Compound & Symmetry & System & Functional & Energy difference ΔE with respect to the unstrained lattice [meV atom⁻¹] & Uniaxial tensile stress (negative in compression) [GPa] \\
\hline
In$_{3}$AlP$_{2}$As$_{2}$ & P3m1 & -1.5% axial strain in the [1-100] direction & GFN1-xTB (tight binding) & 1.023 & -0.843 \\